First-principles data

At the r2SCAN+rVV10 level, nickel (110) surface, bare before adsorption, with 11.8 × 10¹⁴ H atoms/cm² adsorbed (0.68 nm² cell) (remark: from a provisional projection; its electronic state is in doubt) shows an arithmetic mean of the H-Ni ICOHP over added H atoms bonded to 3 Ni of -1.57 eV and a ⟨ICOBI⟩(H–Ni), added H, CN_Ni = 3 of 0.21.